Calculated properties

Crystal; Symmetry; System; Functional; Remark; Formation energy from the elements [eV per atom]; experiment
PdSr3Na; I4mm, no. 107; -; PET-MAD-S 1.6 (machine-learned potential); -; -0.2; -
CoInCu4; Pm; -; PBEsol; -; 0.2; -
AuCoTaMg; P4mm, no. 99; -; RPA@r2SCAN; -; -0.1; -
LaPd6Bi; P4/mmm; -; OFR2; -; -0.5; -
BiAlRbH; P3m1, no. 156; -; PBEsol; -; -0.3; -
Ga4Se3S; Cm; Cm order with 44% unlike pairs; TM; doubtful: it includes the strain energy of another functional's geometry; -0.6; -
SnCs2Cl3Br; I4mm, no. 107; -; LDA; -; -1.9; -
In5P2Sb3; Immm, no. 71; -; mBEEF; doubtful: it includes the strain energy of another functional's geometry; 0.0; -
NaHTe; P21/m, no. 11; -; r2SCAN; -; -0.5; -
SnMnNa2S4; I-4, no. 82; -; PET-OMat-S+D3(BJ) (machine-learned potential); doubtful: it relaxed to a cell whose proportions differ from the given one's by over 8%; -0.9; -
SnPb3SeSTe2; Pm, no. 6; Pm site ordering, fraction of unlike pairs = 40%; r2SCAN+rVV10; doubtful: it includes the strain energy of another functional's geometry; -0.5; -
RbTaCl6; C2/m; -; PET-OMat-S (machine-learned potential); -; -1.8; RbTaCl6 (phase not stated): formation enthalpy -1363.9 kJ/mol (single crystal, 298 K)
AlMgB4; P6/mmm, no. 191; -; mBEEF; -; -0.2; -
Al5GaInP7; R3m, no. 160; -; PET-OMat-S (machine-learned potential); -; -0.5; -
InAlCuAgTe4; I-4, no. 82; -; HSE06; -; -0.5; -
Ta3Mg2O8; C2/m, no. 12; -; MS-PBEl; doubtful: it includes the strain energy of another functional's geometry; -2.5; -